Computed values

r²SCAN gives Cs2KOsO6 in Fmm2 a calculated dE_g/d ln V of 1.43 eV, a dE_g/dP of -37.8 meV per GPa, a calculated volume deformation potential of the minimum direct band gap of 0.73 eV and a relative gain in the moments on expanding the lattice by 1% in volume of 0.01 %.

r²SCAN gives phenacite-type Ge3N4 a calculated dE_g/d ln V of -11.38 eV, a dE_g/dP of 57.3 meV per GPa and a calculated volume deformation potential of the minimum direct band gap of -11.38 eV.

r²SCAN gives ZnMoN2 in R3m a calculated dE_g/d ln V of -2.50 eV, a dE_g/dP of 9.7 meV per GPa and a calculated volume deformation potential of the minimum direct band gap of -2.10 eV.

r2SCAN+U predicts that LuCu7O12 in Im-3 has a calculated dE_g/d ln V of -1.48 eV, a dE_g/dP of 7.1 meV per GPa, a calculated volume deformation potential of the minimum direct band gap of -2.08 eV and a relative gain in the moments on expanding the lattice by 1% in volume of 0.05 %.

r2SCAN+rVV10 predicts that Th3IrO4H5 in P4/mbm has a calculated dE_g/d ln V of 1.05 eV, a dE_g/dP of -7.0 meV per GPa and a calculated volume deformation potential of the minimum direct band gap of 0.77 eV.

r²SCAN predicts that MgZn2GaN3 in R3m has a calculated dE_g/d ln V of -3.89 eV, a dE_g/dP of 25.8 meV per GPa and a calculated volume deformation potential of the minimum direct band gap of -3.89 eV.